Computed values

Within RPA@PBEsol//r2SCAN+rVV10, CF2 adsorbate on a clean TiO2(101) substrate (anatase phase) (coverage 0.86 per nm², intact) (remark: not checked against measurements; at best metastable, as a reacted form is lower in r2SCAN+rVV10) is found to have an adsorbate binding energy E_b (more negative = stronger binding) of -1.13 eV.
clean c-TaN(100) substrate, distorted, after MoF6 adsorption (coverage 0.65 per nm², intact) was studied in RPA@PBEsol//r2SCAN+rVV10 (remark: not checked against measurements; the thin slab distorts; the surface is metastable, as it has a lower form; at best metastable, as a reacted form is lower in r2SCAN+rVV10), where its adsorbate binding energy E_b (more negative = stronger binding) equals -5.77 eV.
SiMe4 adsorbed on bare Cu(111) (coverage 1.14 per nm², intact) was studied in vdW-DF2 (remark: the same calculation in r2SCAN+rVV10 missed its lab check), where its adsorbate binding energy E_b (more negative = stronger binding) equals -0.35 eV.
NMe3 adsorbed on bare RuAl(110) (coverage 1.00 per nm², intact) was studied in r2SCAN+rVV10 (remark: this method missed its lab check), where its adsorbate binding energy E_b (more negative = stronger binding) equals -1.26 eV.
adsorbed HCHO on Si(111):H with every surface Si site bearing one H (coverage 0.87 per nm², intact) was studied in rev-vdW-DF2//r2SCAN+rVV10 (remark: not checked against measurements), where its adsorbate binding energy E_b (more negative = stronger binding) equals -0.14 eV.
cyclo[C(CHCH2)CHCHCHCHCH] adsorbed on Ru(0001) precovered with 2.0 CN per nm² (1.02 nm² cell) was studied in rev-vdW-DF2 (remark: this method missed its lab check on clean surfaces), where its adsorption energy ΔE_ads (exothermic negative) equals -3.95 eV and its weakening of adsorption relative to the clean surface (positive if weaker) equals -0.20 eV.
the H2S/β-Si3N4(10-10) adsorption system, bare surface (coverage 0.76 per nm², intact) was studied in HSE06-D3//r2SCAN+rVV10 (remark: not checked against measurements), where its adsorbate binding energy E_b (more negative = stronger binding) equals -1.25 eV.
Within optB88-vdW//rev-vdW-DF2, CO on Si-precovered (16.1 nm⁻²), Si-terminated CoSi2(111) (1.12 nm² cell) (remark: the same calculation in rev-vdW-DF2 missed its lab check on clean surfaces) is found to have an adsorption energy ΔE_ads (exothermic negative) of -0.20 eV and a weakening of adsorption relative to the clean surface (positive if weaker) of 1.25 eV.
Within rev-vdW-DF2, the Si-terminated TiSi(210) slab with C2H2 adsorbed (bulk axes b < c < a) (remark: this method missed its lab check) is found to have an adsorption energy ΔE_ads (exothermic negative) of -2.58 eV and an E_form using CH4 gas and H2 gas as references of 1.92 eV.
C2H6 adsorbed on the Mo(110)(2×1)-O surface with O in threefold hollows at 1/2 ML (coverage 0.89 per nm², intact) was studied in r2SCAN+rVV10 (remark: not checked against measurements), where its adsorbate binding energy E_b (more negative = stronger binding) equals -0.34 eV.
Within ωB97M-V//r2SCAN+rVV10, atomic O adsorbed on α-cristobalite SiO2(101) with 4.9 Si-H per nm² (coverage 0.61 per nm²) (remark: not checked against measurements; at best metastable, as a reacted form is lower in r2SCAN+rVV10; a bond of the surface opens) is found to have an adsorbate binding energy E_b (more negative = stronger binding) of -1.16 eV and an energy of adsorption from half an isolated O2 molecule of 1.51 eV.
Sn(NMe2)4 adsorbed on a free monolayer of MoS2 (coverage 0.72 per nm², intact) was studied in RPBE-D3//r2SCAN+rVV10 (remark: not checked against measurements), where its adsorbate binding energy E_b (more negative = stronger binding) equals -0.82 eV.
Within RPBE-D3//r2SCAN+rVV10, MeOH adsorbed on hydroxylated rutile SnO2(110), with 4.7 terminal OH and 4.7 bridging OH per nm² (coverage 0.78 per nm², intact) (remark: not checked against measurements; depends on the slab's thickness) is found to have an adsorbate binding energy E_b (more negative = stronger binding) of -0.56 eV.
CO/m-ZrO2(-111) (clean surface) (coverage 0.75 per nm², intact) was studied in HSE06-D3//r2SCAN+rVV10, where its adsorbate binding energy E_b (more negative = stronger binding) equals -0.54 eV.
SiHCl3 on the fluorinated β-Ga2O3(010) surface carrying 2.9 terminal and 8.7 bridging F atoms per nm² (coverage 0.73 per nm², intact) was studied in RPBE-D3//r2SCAN+rVV10 (remark: not checked against measurements; the surface is metastable, as it has a lower form; at best metastable, as a reacted form is lower in r2SCAN+rVV10), where its adsorbate binding energy E_b (more negative = stronger binding) equals -0.29 eV.
Within r2SCAN+rVV10, TiCl4 adsorbed on GaN(10-10), with one F on each top Ga and one H on each top N (coverage 1.01 per nm², intact) (remark: not checked against measurements; at best metastable, as a reacted form is lower in r2SCAN+rVV10) is found to have an adsorbate binding energy E_b (more negative = stronger binding) of -1.11 eV.
Within optB88-vdW//rev-vdW-DF2, BF3 adsorbed on the Ir (111) facet (remark: the same calculation in rev-vdW-DF2 missed its lab check) is found to have an adsorption energy ΔE_ads (exothermic negative) of -0.27 eV and a ΔE_f (vs. HF(g), BH3(g), H2(g)) of -4.50 eV.
Within HSE06-D3//r2SCAN+rVV10, AlMe2(OiPr) adsorbed on amorphous InGaZnO4 with 6.9 OH per nm² (coverage 0.86 per nm², intact) (remark: not checked against measurements; one small patch, and a learned potential made the glass; counts from the monomer, though the vapour can be largely dimers; the surface is metastable, as it has a lower form; a bond of the surface opens) is found to have an adsorbate binding energy E_b (more negative = stronger binding) of -2.91 eV.
Within rev-vdW-DF2, CH3CCC(CH3)O adsorbed on Al/Ni-terminated NiAl(110) (remark: this method missed its lab check) is found to have an adsorption energy ΔE_ads (exothermic negative) of -2.66 eV and a ΔE_f (vs. CH4(g), H2O(g), H2(g)) of 4.80 eV.
Within RPA@PBEsol//r2SCAN+rVV10, Hf(NMe2)4 adsorbed on amorphous HfO2 with 6.7 F per nm² (coverage 0.84 per nm², intact) (remark: not checked against measurements; one small patch, and a learned potential made the glass; the surface is metastable, as it has a lower form) is found to have an adsorbate binding energy E_b (more negative = stronger binding) of -2.59 eV.
Within optB88-vdW//rev-vdW-DF2, (CH3)3CNH2 adsorbed on the Co (0001) facet (remark: the same calculation in rev-vdW-DF2 missed its lab check) is found to have an adsorption energy ΔE_ads (exothermic negative) of -1.21 eV and a ΔE_f (vs. CH4(g), NH3(g), H2(g)) of 1.39 eV.
Within ωB97M-V//r2SCAN+rVV10, HBr adsorbed on fluorinated bixbyite In2O3(111), with 3.4 bridging F per nm² (coverage 0.56 per nm², intact) (remark: not checked against measurements; at best metastable, as a reacted form is lower in r2SCAN+rVV10) is found to have an adsorbate binding energy E_b (more negative = stronger binding) of -0.51 eV.
Al(MeCp)I2 adsorbed on Al/Sc-terminated Al3Sc(111) was studied in r2SCAN+rVV10//rev-vdW-DF2 (remark: the same calculation in rev-vdW-DF2 missed its lab check), where its adsorption energy ΔE_ads (exothermic negative) equals -2.40 eV and its formation energy w.r.t. Al(s) + CH4(g) + HI(g) + H2(g) equals 2.57 eV.
CH2(ads) on surface-fluorinated α-phase Al2O3(0001) with 15.3 bridging F per 100 Å² (coverage 0.73 per nm², intact) was studied in r2SCAN+rVV10 (remark: not checked against measurements; at best metastable, as a reacted form is lower in r2SCAN+rVV10; a bond of the surface opens), where its adsorbate binding energy E_b (more negative = stronger binding) equals -0.13 eV.